Simulation summary

Crystal; Space group; System; Method; Minimum principal value of the onsite force-constant tensor Φ_ii of the manganese atom [eV/Å²]; Middle eigenvalue of the on-site force-constant matrix of Mn [eV/Å²]; Maximum principal value of the onsite force-constant tensor Φ_ii of the manganese atom [eV/Å²]
4H-SiC; P63mc, hexagonal; manganese interstitial defect, polytype 4H, total charge Q = +1; HSE; 23.8; 32.2; 32.2